Calculated properties

Compound, Symmetry, System, Theory, Remark, E_surf [J/m^2]
intermetallic BaPt4Al4(100) surface, I4/m, 8.7 Å film, BEEF-vdW, doubtful: it includes the strain energy of another functional's geometry, 1.2
intermetallic Sc2Pd2Ag(100) surface, P4/mbm, 14.7 Å film, r2SCAN+SOC, doubtful: it includes the strain energy of another functional's geometry, 1.5
W4Ni3, Cm, "(010) surface, 4.0 Å film", r2SCAN+rVV10, doubtful: it includes the strain energy of another functional's geometry, 3.1
Ba2SmCu3O6 (barium samarium copper oxide), P4/mmm, "(101) surface plane, 3.7 Å film", PBEsol, -, 0.9
intermetallic Au3Cu(10-11) surface, P63/mmc, 10.1 Å film, EAM (force field), -, 1.5
intermetallic RuCoAl(001) surface, Cmcm, 10.6 Å film, LDA, doubtful: it includes the strain energy of another functional's geometry, 2.2
intermetallic MgIrZn2(100) surface, I-4m2, 7.5 Å film, LDA, doubtful: it includes the strain energy of another functional's geometry, 2.0
Ta3MoSi2 (tantalum molybdenum silicide), Fmm2, "(110) surface plane, 8.7 Å film", HSE12s+SOC, doubtful: it includes the strain energy of another functional's geometry, 2.7
TiMo2NbC4, C2/m, "(010) surface, 4.6 Å film", r2SCAN+SOC, doubtful: it includes the strain energy of another functional's geometry, 3.1
HfRuSi (hafnium ruthenium silicide), Pnma, "(010) surface plane, 8.1 Å film", mBEEF, doubtful: it includes the strain energy of another functional's geometry, 2.6
Ti2Ge (titanium germanide), P-62m, "(10-10) surface plane, 6.0 Å film", HSE06, doubtful: it includes the strain energy of another functional's geometry, 2.4
intermetallic TaMo(010) surface, C2/m, 6.8 Å film, EAM (force field), -, 2.1
YTlSSe(11-20) surface, P63mc, 4.0 Å film, r2SCAN+SOC, doubtful: it includes the strain energy of another functional's geometry, 0.5
SrSn2Te3 (strontium tin telluride), Pmc21, "(110) surface plane, 12.1 Å film", PBEsol, -, 0.4
ordered In0.5Ga0.5S0.5Se0.5(100) surface, Pmn21, 11.7 Å film, PBEsol, -, 0.5
intermetallic VNi3(100) surface, Pmmn, 4.0 Å film, PET-OMat-S (machine-learned potential), -, 2.3
intermetallic CuZnBi(110) surface, F-43m, 10.9 Å film, PET-OMat-S (machine-learned potential), -, 0.4
La2NiGa6, Fm-3m, "(111) surface, 10.2 Å film", PBEsol, -, 1.3
TiCoSi4 (titanium cobalt silicide), R-3m, "(11-20) surface plane, 3.6 Å film", LDA, doubtful: it includes the strain energy of another functional's geometry, 1.8
Al6PAs5, C2, "(100) surface, 12.0 Å film", HISS, doubtful: it includes the strain energy of another functional's geometry, 0.9
TaWMoSi6 (tantalum tungsten molybdenum silicide), I4mm, "(110) surface plane, 4.5 Å film", r2SCAN, -, 2.2
HfTiNi2Si2, Pmn21, "(100) surface, 3.7 Å film", PBEsol, -, 2.5
RbY2TlS4 (rubidium yttrium thallium sulfide), P-6m2, "(11-20) surface plane, 4.0 Å film", PBEsol, -, 0.5
ordered InP0.5Sb0.5(100) surface, C2, 10.9 Å film, r2SCAN+D3(BJ)-ATM+SOC, doubtful: it includes the strain energy of another functional's geometry, 0.6
intermetallic Hf2ZrNi(110) surface, P4/mmm, 4.5 Å film, PBEsol, -, 1.8
intermetallic Mn3Sn(0001) surface, P63/mmc, 4.2 Å film, r2SCAN, doubtful: it includes the strain energy of another functional's geometry, 0.9
InAl2P3, Cc, "(010) surface, 5.9 Å film", WC, doubtful: it includes the strain energy of another functional's geometry, 0.9
CsYCdBr6 (cesium yttrium cadmium bromide), P312, "(11-20) surface plane, 10.7 Å film", r2SCAN+SOC, doubtful: it includes the strain energy of another functional's geometry, 0.2
Ti3Nb2, I4/mmm, "(001) surface, 21.8 Å film", PET-MAD-S 1.6 (machine-learned potential), -, 1.8
Rh3GeBi2(010) surface, Cmc21, 10.1 Å film, PBEsol, "doubtful: the cell, or its vacuum, may be too small for this result", 1.1
intermetallic PtPd3Ag2(001) surface, P21/m, 8.4 Å film, PBEsol, -, 1.6
intermetallic Sc4PdIn3(110) surface, P4/mmm, 11.6 Å film, GAM, doubtful: it includes the strain energy of another functional's geometry, 1.2